- gallium zinc oxide (amorphous, 1 Ga per 2 Zn), Ga atom (with a share of the trapped electrons; neighbours O at 1.90, 1.91 and 1.94 Å; nearest metal Zn at 2.44 Å; 2.34 Å from the defect) at interstitial H (charge -1; as a hydroxyl; nearest metals Ga at 2.3 Å, Ga at 2.5 Å, Ga at 2.5 Å, Zn at 3.0 Å and Zn at 3.5 Å): DFT (r2SCAN) (remark: such values missed their lab check; a learned potential made the glass; metals trap two of the electrons, and in HSE06 such forms are almost never as stable as charge +1) ⁷¹Ga quadrupolar coupling constant C_Q -23.8 MHz, η (EFG) 0.33
- otherwise H-passivated 4H-SiC (11-20) surface, reaction CH3* + H* → CH2* + H2(g) (elimination from an adsorbed fragment; the group's H leaves with the other site's H) at two bonded surface atoms (Si-CH3 and C-H), lateral cell size 1.07 nm²: HSE06-D3(BJ)//r²SCAN+rVV10 (remark: not checked against measurements; the path's product lies well above the lowest) transition-state energy relative to the adsorbed products 0.39 eV
- gold dialuminide (Fm-3m, #225), gold-site beryllium: RPBE on r²SCAN geometries (remark: not checked against measurements) defect formation energy of dissolved Be, chemical potentials fixed by bulk Be and bulk Au 1.65 eV
- wet-etch reaction in which liquid water breaks the Ge-Ge bond of germanium modeled as a Ge(GeH3)(OH)2-GeH3 cluster, 1 extra explicit H2O, pure water, direct path, no adduct: LC-ωPBE-D3(BJ)/SMD//B3LYP-D4 (remark: this method missed its lab check) Gibbs free energy of the reactant complex relative to the separated reactants at 25 °C 16.2 kJ/mol, TS Gibbs energy relative to the separated reactants at 25 °C (Ge-O formation, Ge-Ge rupture, H transfer) 169.6 kJ/mol, ΔG of the product complex vs. separated reactants (25 °C) 6.4 kJ/mol
- bilayer of GaSe-type Ga2SSe (S-Ga-Ga-Se from the bottom) on GaS sliding from AbbA BaaB to AbbA CbbC stacking, bottom-up stacking notation, uppercase anions, strained into a commensurate 1×1 cell: rev-vdW-DF2 (remark: not checked against measurements) cell parameter a 3.645 Å, change in the electrostatic potential discontinuity, top-side minus bottom-side vacuum -1.7 mV, switchable P_2D (half the absolute change in vertical dipole per area) 0.008 pC/m
- bare Al(111) surface, F atom (bonded to Al of the surface) of reacted ClF3 (split into Cl (on Al) and 3 × F (on Al)), adsorbate coverage of 0.91 per nm²: RPBE ΔSCF on r²SCAN+rVV10 geometries (remark: its lab check passed, but had no case like this; other products may be lower) F 1s core-level binding energy (CLBE, Fermi-level reference, aligned to one measured peak) 684.71 eV
- zinc-blende indium monophosphide, hydrogen interstitial defect complexed with phosphorus-site nitrogen, charge 0, spin 1/2, about C3v symmetry, nucleus: P with 4 In at 2.56 to 2.57 Å, 8.77 Å from the atom with the most spin, mean of 6 alike: PBEsol on HSE06 geometries net unpaired spin inside the atomic Voronoi polyhedron 0.003 electrons
- disilicon dinitride oxide, O PKA, Si2N2O-type structure (a > b > c), 2 Si neighbours, 200 atoms, 0 K, knock-on launched ≈3° from [100], 18° off the nearest bonded-neighbour direction, 0.5 Å impact parameter with the Si atom 1.6 Å ahead, single 35.7 eV recoil: r²SCAN molecular dynamics PKA displacement at t = 2.71 fs 0.53 Å, PKA displacement at t = 3.84 fs 0.69 Å, PKA displacement at t = 5.9 fs 0.83 Å, PKA displacement at t = 8.6 fs 0.93 Å, PKA displacement at t = 12.56 fs 1.13 Å, PKA displacement at t = 19.15 fs 1.56 Å
- HfSi2 (Cmcm), free-standing 1.09 nm thick (001) film, 6 atomic layers, 300 K, current along [100]: PBEsol on rescaled r²SCAN geometries (remark: not checked against measurements) Sharvin conductance per unit width with EF shifted by -0.2 eV 6.24 G₀/nm, Sharvin conductance per unit width with EF shifted by -0.1 eV 5.75 G₀/nm, Sharvin conductance per unit width with EF shifted by +0.1 eV 5.37 G₀/nm, Sharvin conductance per unit width with EF shifted by +0.2 eV 4.73 G₀/nm
- reaction TaH2(NH3)Cp2* → TaH2(NH2)Cp2* + H* on N-terminated ε-TaN(10-11): rev-vdW-DF2 (remark: the saddle is mainly another motion than the bond's breaking) N-H separation at the saddle point for the dissociating bond 2.62 Å, transition-state imaginary-mode wavenumber with immobile slab atoms, sign dropped 851 cm-1, Q_ads^TS (Bader, net) -0.66 e, zero-point energy correction to the forward activation energy -0.22 eV
- amorphous phase of MgAl2O4, one Ne atom, guest stationary in the most stable position of one cell, its centre 2.46 Å from the nearest atom of the empty glass, nearest guest–host pair Ne–O at 2.58 Å: r²SCAN+rVV10 (remark: a learned potential made the glass) guest harm. vib. freq. (highest, glass fixed) 250 cm-1, harmonic wavenumber ν̃ of the 2nd highest guest mode in a rigid glass matrix 180 cm-1, 3rd highest guest harmonic frequency in the frozen-host approximation 90 cm-1
- polar orthorhombic (Pca21) ZrO2, (101) film at +1% biaxial strain, lowest unconstrained path found for polarization reversal in 32 formula units: DFT (LDA) (remark: not checked against measurements; its saddle is one of uniform reversal) ΔEsw (switching barrier) 34.2 meV per formula unit
- Sr and Sn co-doped wurtzite GaN (16.7% and 16.7% of cation sites, respectively), zero stress, single Ga32Sr8Sn8N48 SQS, monodomain state: r²SCAN+rVV10 (remark: the gap is narrow, which makes responses unsure; linear only in small strains) clamped-ion component C33 of the elastic tensor 348 GPa
- diamond cubic Si (Fd-3m), In on Si's site next to interstitial Ni, net spin 1 μB at charge 0 and 0 μB at charge -1, in a metastable form at charge -1: DD-r²SCAN (0/−) acceptor level above the valence band 0.72 eV, (0/−) acceptor level below the conduction band 0.43 eV
- CH3NH2* dissociating to CH2NH2* + H* on Al/Cu-terminated η2-CuAl(001) (b < c < a): r²SCAN+rVV10//rev-vdW-DF2 (remark: not checked against measurements) ΔE of reaction with adsorbates at infinite separation 0.01 eV
- zinc-blende SiGe (F-43m, #216), silicon-site mercury, an ordered alloy, charge 0, spin 1, about C3v symmetry, nucleus: Si with 4 Ge at 2.37 to 2.40 Å, 4.78 Å from the atom with the most spin, mean of 3 alike: r²SCAN on HSE06 geometries (remark: the ground state is unsure; the isotropic part lacks core polarization) ²⁹Si Fermi contact term -4.29 MHz, ²⁹Si anisotropic HFCC A_aniso (A∥ = A_iso + 2A_aniso) -1.19 MHz